When CsScCdI₆ [P312] is calculated with r2SCAN, the calculated electronic band gap is 2.5 eV.

We ran DSH on InAl3N4 [P3m1] (on the lattice of GaAl3N4) and found that its calculated electronic band gap is 3.4 eV.

When cubic CaSiO3 perovskite [Pm-3m] (-1% uniaxial strain along [001]) is calculated with MACE-MPA-0+D3(BJ) (machine-learned potential), the elastic strain energy is 0.962 meV/atom and the uniaxial stress (tension positive) is -3.435 GPa.

We ran AM05 on LaCu₂BiO₂Se₂ [P4mm] (+1.5% isotropic strain within the (100) plane) and found that its cell volume per atom is 18 Å^3/atom.